Simulation summary

tetragonal ordered PbS0.25Se0.5Te0.25 (P4/mmm, no. 123), +1% biaxial strain in the (001) plane, other dimensions held by DFT (r2SCAN) (remark: without LO-TO splitting) → highest-frequency Γ mode without LO–TO splitting 180 cm-1